{"formula": "Si dangling bond (backed by three C) with added F near the interface of nitrided SiO2 on the polar faces of 4H-SiC", "case": "0.7 Å into the 4H-SiC from interface 1, the Si face, (0001), of 4H-SiC against nitrided SiO2", "xc": "HSE06", "remark": "one site in one model", "total spin moment in charge state 0 [μ_B]": 0.00, "nearest-neighbour distance of the F atom (F–Si), q = 0 [Å]": 1.597, "IAO charge of the F atom, charge state 0 [e]": -0.53}
{"formula": "interstitial H near the interface of Al2O3 on As-terminated In0.5Ga0.5As(001)", "case": "1.6 Å into the In0.5Ga0.5As from interface 2, the lower As-terminated (001) face of In0.5Ga0.5As against Al2O3, bonded to 1 As at charge +1, bonded to 1 As at charge -1", "xc": "HSE06", "remark": "one site in one model", "total spin moment in charge state -1 [μ_B]": 0.00, "nearest-neighbour distance of the H atom (H–As), q = -1 [Å]": 1.509, "IAO charge of the H atom, charge state -1 [e]": 0.00}